Q: What does HSE06 give for rhombohedral FeK2O6Te (R-3m)?
A: The calculated band gap Eg is 0.09 eV.

Task: estimate the r2SCAN+rVV10 result for monoclinic C4H8Cl3NO (Cc).
Answer: effective hole mass parallel to b 4.7 m_0, effective hole mass 22° away from the [10−1] direction 5.2 m_0 and effective hole mass 2° away from the [101] direction 8.6 m_0

Q: What does r2SCAN+U give for trigonal CaLaO6Pu (P-31c)?
A: The NN Pu–O separation is 2.00 Å, the NN Ca–O separation is 2.32 Å and the NN La–O separation is 2.46 Å.

Q: What does r²SCAN give for orthorhombic ordered Sr0.5Ca0.5PdGa2 (Amm2)?
A: The Sr 4d PDOS at EF (states/eV/Sr atom) is 0.39, the Ca 3d PDOS at EF (states/eV/Ca atom) is 0.33, the Pd 4d PDOS at EF (states/eV/Pd atom) is 0.18, the Ga 4s PDOS at EF (states/eV/Ga atom) is 0.071 and the Ga 4p PDOS at EF (states/eV/Ga atom) is 0.47.

Task: estimate the r²SCAN result for monoclinic AuBa2Pd2 (C2/m).
Answer: average interband ε₂ between 800 and 2500 nm 21

Q: What does r²SCAN give for triclinic CrO10Pa4 (P-1)?
A: The O 2p PDOS per atom integrated over occupied states is 4.6 and the EF-referenced center of mass of the occupied O 2p partial DOS is -5.75 eV.

Task: estimate the r²SCAN result for monoclinic P2S7Zn2 (C2).
Answer: energy above the ground-state hull 9 meV/atom, cohesive energy (E_coh) 3.26 eV/atom and volumetric mass density 2.90 g/cc

Task: estimate the r2SCAN+rVV10 shifted to the HSE06 gap result for orthorhombic Br3CdH4N (Pnma).
Answer: direct absorption onset at α = 1 μm⁻¹ 4.23 eV, calculated blueshift of the absorption onset from the bandgap 0.17 eV, direct absorption onset at α = 10 μm⁻¹ 5.00 eV, optical absorption coefficient for vertical transitions at a wavelength of 589 nm 0.00 per μm and ideal solar cell efficiency for a 0.5 μm thick absorber with direct absorption only 0.0 %

Q: What does r²SCAN give for rhombohedral Ca2HoO6Sb (R3)?
A: The avg. Bader charge (Ca) is 1.60 e, the avg. Bader charge (Ho) is 2.18 e, the avg. Bader charge (Sb) is 3.05 e and the avg. Bader charge (O) is -1.41 e.

Q: What does r²SCAN give for V2CSb (P63/mmc)?
A: The calculated band gap in the presence of spin-orbit coupling is 0.00 eV.

Q: What does r2SCAN+U give for calcite-type manganese carbonate?
A: The conduction-band effective mass parallel to the ab plane is 1.2 m_0 and the electron effective mass along [001] is 3.6 m_0.

Q: What does r²SCAN give for HfPd5 (Cmmm)?
A: The DOS at the Fermi level (SOC included) is 0.30 per eV per atom.

Q: What does r²SCAN give for hexagonal NiSi2Zr6 (P-62m)?
A: The avg. Bader charge (Zr) is 1.01 e, the avg. Bader charge (Ni) is -2.07 e and the avg. Bader charge (Si) is -1.99 e.

Task: estimate the r²SCAN result for CaMg2Rh (Cmcm).
Answer: width of the energy range where the principal components of Re ε differ in sign 0.00 eV and average interband ε₂ between 800 and 2500 nm 37

Q: What does r²SCAN give for orthorhombic C4Nb6Pt (Cmcm)?
A: The plasma frequency ωp is 3.24 eV, the root-mean-square Fermi velocity is 3.56 ×10⁵ m/s, the ρλ is 17.9 ×10⁻¹⁶ Ω m², the min. plasma freq. is 2.30 eV, the maximum Drude plasma frequency is 4.37 eV and the product of bulk resistivity and mean free path (ρ0λ) along the optimal axis is 10.1 ×10⁻¹⁶ Ω m².

Task: estimate the r²SCAN result for orthorhombic O6RbSbU (Imma).
Answer: energy above the ground-state hull 0.0 meV/atom, cohesive energy (E_coh) 5.32 eV/atom, volumetric mass density 5.80 g/cc and formation energy with SOC -2.483 eV/atom

Q: What does r²SCAN give for tetragonal AsBa2Pt4Sn3 (P-4m2)?
A: The mean atomic volume is 23.6 Å³/atom.

Task: estimate the r²SCAN result for cubic Dy3Ni6Si2 (Im-3m).
Answer: Dy 5d PDOS per atom integrated over occupied states 2.3, EF-referenced center of mass of the occupied Dy 5d partial DOS -2.62 eV, Ni 3d PDOS per atom integrated over occupied states 8.9, EF-referenced center of mass of the occupied Ni 3d partial DOS -2.18 eV, Si 3p PDOS per atom integrated over occupied states 3.1 and EF-referenced center of mass of the occupied Si 3p partial DOS -3.81 eV

Task: estimate the r²SCAN result for Eu3GdO4Cl4 (Pmm2).
Answer: energy above the ground-state hull 1 meV/atom, cohesive energy (E_coh) 5.27 eV/atom and volumetric mass density 6.40 g/cc

Q: What does r²SCAN give for triclinic B4Bi2Cu5O14 (P-1)?
A: The EFG Vzz (Bi) is -66.8 ×10²¹ V/m², the electric field gradient asymmetry η at the bismuth nucleus is 0.21, the magnitude of the Bi quadrupole coupling constant is 682 MHz and the highest Bi NQR frequency is 113 MHz.

Q: What does r²SCAN give for GaSbO3 (Cc)?
A: The Sb 5p PDOS per atom integrated over occupied states is 1.5, the occupied Sb 5p band center relative to the valence band maximum is -3.82 eV, the O 2p PDOS per atom integrated over occupied states is 5.0 and the occupied O 2p band center relative to the valence band maximum is -3.50 eV.

Q: What does r²SCAN give for monoclinic AgIn6Sn3 (P2_1/m)?
A: The Ag 4d PDOS per atom integrated over occupied states is 9.7, the EF-referenced center of mass of the occupied Ag 4d partial DOS is -5.39 eV, the In 5s PDOS per atom integrated over occupied states is 1.3, the EF-referenced center of mass of the occupied In 5s partial DOS is -4.88 eV, the In 5p PDOS per atom integrated over occupied states is 1.8 and the EF-referenced center of mass of the occupied In 5p partial DOS is -3.56 eV.

Task: estimate the r²SCAN result for rhombohedral Li3Np3PaS8 (R-3m).
Answer: mean atomic volume 23.4 Å³/atom

Task: estimate the r2SCAN+U result for orthorhombic CoO6Pt3 (Cmmm).
Answer: EFG Vzz (Co) 7.97 ×10²¹ V/m², electric field gradient asymmetry η at the cobalt nucleus 0.08, magnitude of the Co quadrupole coupling constant 80.9 MHz and highest Co NQR frequency 17.3 MHz